Calculated properties

formula  system  method  remark  result
a free-standing (001) film of 6 cation layers cut from polar orthorhombic (Pca21) ZrO2  polar axis c, with 2 HF taken up on each face per 27 Å² cell, faces named by its polarization as cut  one-shot HSE06 on r2SCAN+rVV10 orbitals and geometries  not checked against measurements; the film left that phase as it relaxed, and what it became depends on the search; sensitive to the arrangement of H; the k-mesh can miss a band edge  ionisation energy of the positively polarised face 7.45 eV; ionization energy (IE) at the face with negative polarization charge 7.46 eV; Eea (positively polarised face) 1.70 eV; electron affinity (negative polarization face) 1.70 eV; theoretical band-gap energy (counting any surface states) 5.75 eV
a free-standing (010) film of 6 cation layers cut from non-polar orthorhombic (Pbcn) HfO2  indexed on a 4.9 × 5.7 × 5.2 Å cell, bare  HSE06 on r2SCAN+rVV10 geometries  this method missed its lab check; the k-mesh can miss a band edge  bulk-referenced ionization potential (average of the two surfaces) 8.55 eV